With PBEsol on HSE06 geometries, we obtain for the Ag_{Zn}-N_{O} associate in zincite (ZnO) (charge state +2, S = 1, approximately Cs symmetry) (remark: such values missed their lab check; not corrected for spin contamination) an electron spin dipole-dipole part of the fine-structure parameter D of 18024 MHz and a magnitude of the spin-spin contribution to the fine-structure parameter E of 488 MHz.

With PBEsol on HSE06 geometries, we obtain for N on O's site next to a vacancy of Y in cubic Y2O3 (space group Ia-3) (charge 0, spin 1, on the Y site with 6 O at a mean 2.28 Å, about C1 symmetry) (remark: such values missed their lab check; not corrected for spin contamination) an electron spin dipole-dipole part of the fine-structure parameter D of 31902 MHz and a magnitude of the spin-spin contribution to the fine-structure parameter E of 196 MHz.

Calculations on the S_{P}-Vac_{In} associate in ZB InP (charge state 0, S = 1, approximately Cs symmetry) with r2SCAN on HSE06 geometries (remark: such values missed their lab check; the ground state is unsure; not corrected for spin contamination; values under 150 MHz may be the supercell's) yield an electron spin dipole-dipole part of the fine-structure parameter D of -994 MHz and a magnitude of the spin-spin contribution to the fine-structure parameter E of 136 MHz.

With DD-PBE0 on HSE06 geometries, we obtain for the B_{Si}-N_{O} associate in sinoite (Si2N2O) (0 charge state, S = 1, near-C1 symmetry) (remark: such values missed their lab check; not corrected for spin contamination) an electron spin dipole-dipole part of the fine-structure parameter D of 45063 MHz and a magnitude of the spin-spin contribution to the fine-structure parameter E of 155 MHz.

Calculations on the C_{O}-Ca_{Hf} associate in monoclinic HfO2 (space group P2_1/c) (charge state 0, S = 1, O site with 3 Hf neighbors at 2.08 Å on average, approximate C1 symmetry) with PBEsol on HSE06 geometries (remark: such values missed their lab check; not corrected for spin contamination; values under 150 MHz may be the supercell's) yield an electron spin dipole-dipole part of the fine-structure parameter D of 13908 MHz and a magnitude of the spin-spin contribution to the fine-structure parameter E of 127 MHz.

Calculations on Y on Al's site next to interstitial N in wurtzite AlN (space group P63mc) (charge +1, spin 1, about C1 symmetry) with PBEsol on HSE06 geometries (remark: such values missed their lab check; not corrected for spin contamination) yield an electron spin dipole-dipole part of the fine-structure parameter D of 17757 MHz and a magnitude of the spin-spin contribution to the fine-structure parameter E of 223 MHz.

With PBEsol on HSE06 geometries, we obtain for B on Si's site next to a vacancy of Si in 3C-SiC (space group F-43m) (3C polytype, charge -1, spin 1, about Cs symmetry) (remark: such values missed their lab check; the ground state is unsure; may be spin-contaminated; not corrected for spin contamination; values under 150 MHz may be the supercell's) an electron spin dipole-dipole part of the fine-structure parameter D of 2743 MHz and a magnitude of the spin-spin contribution to the fine-structure parameter E of 60 MHz.

Calculations on the Mg_{In}-N_{O} associate in bixbyite In2O3 (space group Ia-3) (charge state +2, S = 1, In site with 6 O neighbors at 2.19 Å on average, approximate C1 symmetry) with PBEsol on HSE06 geometries (remark: such values missed their lab check; not corrected for spin contamination) yield an electron spin dipole-dipole part of the fine-structure parameter D of 28855 MHz and a magnitude of the spin-spin contribution to the fine-structure parameter E of 211 MHz.

Calculations on N on O's site next to a vacancy of Al in θ-Al2O3 (space group C2/m) (charge -2, spin 1, on the Al site with 4 O at a mean 1.77 Å and the O site with 3 Al at a mean 1.83 Å, about Cs symmetry) with HSE06 hybrid DFT (remark: such values missed their lab check; not corrected for spin contamination) yield an electron spin dipole-dipole part of the fine-structure parameter D of 47806 MHz and a magnitude of the spin-spin contribution to the fine-structure parameter E of 408 MHz.